First-principles data

trigonal strontium copper iridium oxide Sr$_7$CuIr$_{16}$O$_{48}$ (space group P31m, #157) by r2SCAN → maximum local magnetic moment 0.73 Bohr magnetons, μ$_{0M}$ 0.08 T, min(E$_{non}$-FM) − E$_{FM}$ -33 meV per magnetic atom